Computed values

SnIn2Se (No. 122) by r2SCAN meta-GGA → theoretical band gap Eg 0.0 eV
Mg2CdZn2Te5 (Imm2) by HSE06 hybrid DFT → theoretical band gap Eg 2.3 eV
half-Heusler CaLiP (No. 216) by DD-r2SCANH → theoretical band gap Eg 3.0 eV
AlPd2LaMg (No. 119) by HSEsol → theoretical band gap Eg 0.0 eV
Zn6SeTe3S2 (No. 5) by r2SCAN meta-GGA → theoretical band gap Eg 0.0 eV
ordered In0.25Al0.75P0.5As0.5 (No. 8) by GAM → theoretical band gap Eg 1.8 eV
Ba2AuIn3 (Cm), at 2 GPa by r2SCAN+SOC → theoretical band gap Eg 0.0 eV
ordered Mg0.4Zn0.6O (No. 8), in the Cd2Zn3O5 lattice by HSE06 hybrid DFT → theoretical band gap Eg 2.9 eV; vs experimental value: Mg0.4Zn0.6O (alloy, wurtzite, P63mc): optical gap = 4.35 eV (film, 298 K, approximate, excitonic absorption edge, barrier layers, optical transmittance)